Computed values

* tetragonal Sc$_2$HfGe$_2$ (P4/mbm): PET-OMAD-S (machine-learned potential) lowest Γ-point phonon frequency excluding acoustic modes (imaginary reported as negative) 90.87 1/cm
* orthorhombic Ni$_3$AsS (Pmc2$_1$): PET-OMat-S (machine-learned potential) lowest Γ-point phonon frequency excluding acoustic modes (imaginary reported as negative) 41.70 1/cm
* Sc6ZnAl5 (Cmmm): PBEsol lowest Γ-point phonon frequency excluding acoustic modes (imaginary reported as negative) 54.03 1/cm
* orthorhombic LaLu$_2$AlO$_6$ (Pmn2$_1$): PBEsol lowest Γ-point phonon frequency excluding acoustic modes (imaginary reported as negative) -56.61 1/cm
* tetragonal CaAuBi$_2$ (I4/mmm): PBEsol lowest Γ-point phonon frequency excluding acoustic modes (imaginary reported as negative) 30.64 1/cm
* LaBiO3 (P21/c): r²SCAN lowest Γ-point phonon frequency excluding acoustic modes (imaginary reported as negative) 47.98 1/cm
* tetragonal ScCrO$_4$ (I4$_1$/amd): PBEsol lowest Γ-point phonon frequency excluding acoustic modes (imaginary reported as negative) 98.16 1/cm
* TaW4Mo (P-3m1): EAM (force field) lowest Γ-point phonon frequency excluding acoustic modes (imaginary reported as negative) 130.4 1/cm